Computed values

At the r2SCAN+D3(BJ)-ATM level, I replacing Br in a sheet of NbS₂Br₂ (site fraction 1/12) (remark: doubtful: it includes the strain energy of another functional's geometry) shows an energy of substitution of 0.5 eV.

At the HISS level, Mg2Hg3Te5 (F222) shows a theoretical band gap E_g of 1.3 eV.

At the LC-ωPBE level, CsFrTeCl₆ (F4̄3m, #216) shows a theoretical band gap E_g of 8.1 eV.

At the vdW-DF-C09 level, Rh substituting for V in LuVO4 (C2/c) (1 in 4) shows a theoretical E_LUMO − E_HOMO of 0.263 eV.

At the r2SCAN+rVV10 level, Nb substituting for Si in CuSiO3 (Pmma) (25% Nb) (remark: not the ground state) shows a net spin magnetization integrated over the cell of 3 μ_B and a highest spin magnetic moment among all atomic sites of 0.560 μ_B.

According to GGA-PBEsol, Ti₂WZr₂C₅ (R3̄m, #166) has a near-Fermi-level density of states (DOS, window half-width ≈ 0.4 eV) of 0.250 states/eV per atom.

According to GGA-PBEsol, Ca2Al3 (Fdd2) has a lowest optical-branch frequency at the BZ center (negative for an imaginary mode) of 113.5 cm-1.

According to LDA, the (110) surface of AlAuTi (F4̄3m, #216) (12.8 Å slab) has a vacuum work function of 3.9 eV.

At the HSE06 level, Cd₂Ag₃CuSi₂S₄Te₄ (C2, #5) shows a heat of formation of -0.4 eV/atom.

According to vdW-DF2, a (112̄0)-oriented film of GaZnTi (≈8 Å thick, Ga → Pb substitution at the outermost Ga sites) has a near-Fermi-level density of states (DOS, window half-width ≈ 0.2 eV) of 0.626 states/eV per atom.

At the GGA-PBEsol level, NiCoSi (Pnma, #62) shows a cell volume per atom of 10 Å^3/atom.

At the GGA-PBEsol level, CuLaSrTe₃ (P2₁/m, #11) (remark: without LO-TO splitting) shows a highest Γ-point phonon frequency of 156 cm-1.

At the SG4 level, a two-dimensional structure of Sn₃Ti₂SSe₉ (Cm, #8) (layer count 2) shows a near-Fermi-level density of states (DOS, window half-width ≈ 0.2 eV) of 0.242 states/eV per atom.

According to PET-OMAD-S (machine-learned potential), Al₂Ti (P6₃/mmc, #194) has a heat of formation of -0.3 eV/atom.

At the LDA level, the (010) surface of YWO4 (Cmmm) (13.8 Å film) (remark: doubtful: it includes the strain energy of another functional's geometry) shows a surface energy of 0.9 J m⁻².

According to r²SCAN, Cu replacing Rh in RhZrMg (Pnma, #62) (site fraction 1/8) has an energy of substitution of 1.5 eV.